Simulation summary

- AlVO(BO3) (space group P21/c): r²SCAN+U density 3.97 g/cm³, energy above competing phases 14 meV/atom
- Cu1 Mo1 Si2 (space group P4/nmm, No. 129): r2SCAN density 6.88 g/cm³, energy above competing phases 46 meV/atom, cohesive energy 5.02 eV/atom, states at Fermi level 0.18 per eV per atom
- Si1 Tc2 W1 (space group Fm-3m, No. 225): r2SCAN density 12.11 g/cm³, energy above competing phases 1 meV/atom, cohesive energy 6.61 eV/atom, states at Fermi level 0.28 per eV per atom
- O7 W2 Zr1 (space group P21/c, No. 14): r²SCAN+rVV10 density 8.15 g/cm³, energy above competing phases 62 meV/atom, cohesive energy 6.94 eV/atom, states at Fermi level 0.21 per eV per atom
- ordered NiTe0.5S0.5 (space group Pc, No. 7), non-spin-polarized: r²SCAN+rVV10 density 7.32 g/cm³, cohesive energy 4.09 eV/atom, states at Fermi level 0.662 per eV per atom
- zirconyl nitrate (ZrO(NO3)2) (space group P21/m, No. 11): r²SCAN+rVV10 density 2.94 g/cm³, energy above competing phases 28 meV/atom, cohesive energy 4.84 eV/atom
- Mg1 Pt1 Sn2 (space group P3m1, No. 156): r2SCAN density 7.79 g/cm³, energy above competing phases 57 meV/atom, cohesive energy 3.97 eV/atom, states at Fermi level 0.27 per eV per atom
- SnMo2Se5 (space group P21): r²SCAN+rVV10 density 6.46 g/cm³, energy above competing phases 20 meV/atom, cohesive energy 4.29 eV/atom
- Ga1 O2 Sn1 (space group C2/m, No. 12): r²SCAN+rVV10 density 6.37 g/cm³, energy above competing phases 148 meV/atom, cohesive energy 4.61 eV/atom, states at Fermi level 0.17 per eV per atom
- zirconium digermanide (ZrGe2) (space group Cmcm, No. 63): r2SCAN density 7.17 g/cm³, cohesive energy 5.11 eV/atom, states at Fermi level 0.259 per eV per atom
- Ga1 S3 Sr1 (space group C2, No. 5): r2SCAN density 3.52 g/cm³, energy above competing phases 33 meV/atom, cohesive energy 4.12 eV/atom
- N4 Ti2 Zr1 (space group Pnma, No. 62): r2SCAN density 5.58 g/cm³, energy above competing phases 61 meV/atom, cohesive energy 6.57 eV/atom